Within PBE+D3(BJ), SiSe₂ in #136 is found to have an electronic DOS in a window of about ±0.2 eV centered on the Fermi energy of 0.216 states/eV per atom.
Within LDA, W₄Se₅Te₃ in #6 is found to have a hole effective mass m_h* harmonically averaged over directions of 1.193 m0.
Within GGA-PBE, ZnSnO3 in P2/c (-2% biaxial strain in the (001) plane) (remark: without LO-TO splitting) is found to have a maximum zone-center phonon frequency (no LO-TO splitting) of 672 cm⁻¹.
NiAl₃ in #139 was studied in PBE+SOC, where its electronic DOS in a window of about ±0.2 eV centered on the Fermi energy equals 0.500 states/eV per atom and its mean Fermi speed equals 6.678 10⁵ m/s.